r2SCAN gives hexagonal La2B3Br [P-6m2] an imaginary part of the interband dielectric function at 0.5 eV of 20, an imaginary part of the interband dielectric function at 0.75 eV of 18, an imaginary part of the interband dielectric function at 1 eV of 20, an imaginary part of the interband dielectric function at 1.25 eV of 16, an imaginary part of the interband dielectric function at 1.5 eV of 12 and an imaginary part of the interband dielectric function at 2 eV of 13. r2SCAN gives monoclinic Ti3Mn8In [Cm] a resistivity–mean free path product along the worst axis of 80.3 ×10⁻¹⁶ Ω m². r2SCAN gives triclinic ordered Sr2In0.5Ga0.5 [P-1] a mean atomic volume of 40.2 Å³ per atom. r2SCAN+U shifted to the HSE06 gap gives tetragonal Tl2MgCrF6 [I4/mmm] a theoretical absorption threshold measured from the band-gap energy of 1.50 eV, an E_onset (direct absorption, α = 10/μm) of 6.32 eV, an α_dir(589 nm) of 0.00 per μm and a limiting efficiency of a 0.5-micrometre-thick solar cell based on the direct absorption spectrum of 1.0 %. r2SCAN predicts that rhombohedral Rb3B6O10Cl [R3m] has an energy separation between the two highest valence bands of 0.02 eV. r2SCAN shifted to the HSE06 gap gives orthorhombic LiHoZrS4 [Imma] (remark: 4f levels left out) a theoretical absorption threshold measured from the band-gap energy of 0.24 eV, an E_onset (direct absorption, α = 10/μm) of 2.99 eV, an α_dir(589 nm) of 0.39 per μm and a limiting efficiency of a 0.5-micrometre-thick solar cell based on the direct absorption spectrum of 16.6 %. r2SCAN predicts that tetragonal NbPd6In [P4/mmm] has a bare plasma frequency ω_pl of 2.29 eV, a root-mean-square Fermi velocity of 4.66 ×10⁵ m/s, an electrical resistivity times electron MFP of 49.2 ×10⁻¹⁶ Ω m², a minimum unscreened plasma frequency of 2.24 eV, a largest principal value of ω_p of 2.39 eV and a ρλ product along the best axis of 45.8 ×10⁻¹⁶ Ω m². r2SCAN gives tetragonal NbPt2Be [P4/mmm] a bare plasma frequency ω_pl of 5.84 eV, a root-mean-square Fermi velocity of 6.90 ×10⁵ m/s, an electrical resistivity times electron MFP of 11.5 ×10⁻¹⁶ Ω m², a minimum unscreened plasma frequency of 5.03 eV, a largest principal value of ω_p of 6.21 eV and a ρλ product along the best axis of 9.88 ×10⁻¹⁶ Ω m². r2SCAN predicts that tetragonal Ir5Sn6Bi [I4mm] has an EFG V_zz (Bi) of -28.9 ×10²¹ V/m², a Bi quadrupolar asymmetry parameter η_Q of 0.00, a magnitude of the Bi quadrupole coupling constant of 295 MHz and a position of the highest-frequency peak in the bismuth NQR spectrum of 49.1 MHz. r2SCAN gives tetragonal Mg2TiRh4Ga [P4/mmm] a L* value of 77, a CIELAB a* (+ red, − green) of 0.00, a colour coordinate b* of -2 and a chroma C* of 2. r2SCAN predicts that YCo3B2 [P6/mmm] has a bare plasma frequency ω_pl of 3.01 eV, a root-mean-square Fermi velocity of 3.30 ×10⁵ m/s, an electrical resistivity times electron MFP of 19.8 ×10⁻¹⁶ Ω m², a minimum unscreened plasma frequency of 1.99 eV, a largest principal value of ω_p of 4.39 eV and a ρλ product along the best axis of 9.63 ×10⁻¹⁶ Ω m². r2SCAN+rVV10 gives rhombohedral Y3MgIn4Te8 [R-3m] a D(E_F) with spin-orbit interaction of 0.21 per eV per atom. r2SCAN+rVV10 predicts that orthorhombic PdTh2Se4 [Fdd2] has a mean Bader effective charge Q_B of Pd of -0.26 e, a mean Bader effective charge Q_B of Th of 2.20 e and a mean Bader effective charge Q_B of Se of -1.04 e. r2SCAN predicts that tetragonal Mn2Co2Ir2AlSi [P-4m2] (remark: metallic, and in good metals electrons carry most of the heat) has a Pugh's ratio B/G of 2.13, a longitudinal speed of sound of 5.73 km/s, a transverse sound velocity of 3.08 km/s, a Debye sound velocity v_D of 3.44 km/s, a Debye temp. of 441 K and a minimum phonon thermal conductivity of 1.2 W m-1 K-1. r2SCAN gives cubic Ni3PdO [Pm-3m] a bare plasma frequency ω_pl of 2.65 eV, a root-mean-square Fermi velocity of 2.06 ×10⁵ m/s, an electrical resistivity times electron MFP of 16.3 ×10⁻¹⁶ Ω m² and a current spin polarisation P of -46 %. r2SCAN predicts that tetragonal GdBi2O4Br [P4/mmm] has a 11 component of the elastic stiffness tensor in Voigt notation of 169 GPa, a 12 component of the elastic stiffness tensor in Voigt notation of 88.3 GPa, a 13 component of the elastic stiffness tensor in Voigt notation of 32.1 GPa, a 33 component of the elastic stiffness tensor in Voigt notation of 82.2 GPa, a 44 component of the elastic stiffness tensor in Voigt notation of 25.0 GPa and a 66 component of the elastic stiffness tensor in Voigt notation of 83.1 GPa. r2SCAN+rVV10 predicts that monoclinic YSbAs2 [Pm] has a number of 4d electrons per yttrium atom in filled states of 1.8, a number of 5s electrons per antimony atom in filled states of 1.8, an antimony 5s band centre (filled states only, Fermi level at zero) of -9.09 eV, a number of 5p electrons per antimony atom in filled states of 2.8, a number of 4s electrons per arsenic atom in filled states of 1.7 and an arsenic 4s band centre (filled states only, Fermi level at zero) of -10.86 eV. r2SCAN predicts that tetragonal MnNi2Pt9 [P4/mmm] has a formation energy per atom of -0.23 eV per atom. r2SCAN+rVV10 gives monoclinic KAgZrSe3 [P21/m] a hole mass along the b-axis of 0.31 m0, a m_h* along [101] of 1.1 m0 and a hole mass m_h at 12 degrees from [10−1] of 7.4 m0. r2SCAN predicts that orthorhombic Ba3Ag2Sn7 [Cmmm] has a mean Ba Bader volume of 28.0 Å³, a mean Ag Bader volume of 24.9 Å³ and a mean Sn Bader volume of 32.7 Å³. r2SCAN gives tetragonal ScRhPtSn [I-4m2] (remark: metallic, and in good metals electrons carry most of the heat) an electronic thermal conductivity LσT at 300 K (Wiedemann–Franz) of 19 W m-1 K-1, a Pugh's ratio B/G of 2.57, a longitudinal speed of sound of 4.74 km/s, a transverse sound velocity of 2.40 km/s, a Debye sound velocity v_D of 2.69 km/s, a Debye temp. of 312 K and a minimum phonon thermal conductivity of 0.81 W m-1 K-1. r2SCAN predicts that tetragonal Y2Rh5AgB2 [P4/mbm] has a formation energy per atom of -0.67 eV per atom. r2SCAN gives orthorhombic MnPt2 [Cmcm] a logarithmic volume derivative of the magnetic moment of 0.48 and a bulk modulus under hydrostatic loading of 201 GPa. r2SCAN+rVV10 gives trigonal AuNb2Se4 [P3m1] a reflectivity (450 nm) of 44 %, a reflectivity (550 nm) of 40 %, a reflectivity (633 nm) of 37 % and a reflectivity (650 nm) of 36 %. r2SCAN+U predicts that monoclinic MnIn(BF4)F2 [C2] has a number of 3d electrons per manganese atom in filled states of 5.1, a manganese 3d band centre (filled states only, valence band top at zero) of -2.73 eV, a number of 5s electrons per indium atom in filled states of 1.9, an indium 5s band centre (filled states only, valence band top at zero) of -1.07 eV, a number of 5p electrons per indium atom in filled states of 0.4 and an indium 5p band centre (filled states only, valence band top at zero) of -3.15 eV. r2SCAN predicts that rhombohedral Sc4Pd2AuZn [R-3m] has a D(E_F) with spin-orbit interaction of 0.65 per eV per atom. r2SCAN predicts that hexagonal PrAuSn [P63/mmc] has a bulk modulus B_0 of 78 GPa. r2SCAN+rVV10 predicts that monoclinic Cs2Li2PuS4 [C2/m] has an energy above the ground-state hull of 0.0 meV/atom, an E_coh of 3.99 eV per atom, a ρ_calc of 4.68 g/cm^3 and a spin-orbit-corrected formation energy per atom of -1.690 eV per atom. r2SCAN+rVV10 gives tetragonal AgSn4Se5 [I4/m] a resistivity–mean free path product along the worst axis of 42.4 ×10⁻¹⁶ Ω m². r2SCAN gives Co2NiInN [P4/mmm] a free-carrier plasma energy without interband screening of 2.62 eV, a minimum unscreened ħω_p over polarizations of 2.50 eV, a lowest plasmon energy of 15.03 eV, a solar absorptance α_s (opaque) of 54 %, a visible light transmittance of a 10 nm film of 31 % and a hyperbolic window width of 0.00 eV. r2SCAN predicts that IrPtP [P21/c] has an imaginary part of the interband dielectric function at 0.5 eV of 49, an imaginary part of the interband dielectric function at 0.75 eV of 33, an imaginary part of the interband dielectric function at 1 eV of 31, an imaginary part of the interband dielectric function at 1.25 eV of 39, an imaginary part of the interband dielectric function at 1.5 eV of 37 and an imaginary part of the interband dielectric function at 2 eV of 31. r2SCAN gives tetragonal AgBeAsO4 [I-4] an EFG V_zz (As) of 0.42 ×10²¹ V/m², an As quadrupolar asymmetry parameter η_Q of 0.00, a magnitude of the As quadrupole coupling constant of 3.13 MHz, a position of the highest-frequency peak in the arsenic NQR spectrum of 1.57 MHz, an EFG V_zz (O) of 12.9 ×10²¹ V/m² and an O quadrupolar asymmetry parameter η_Q of 0.24.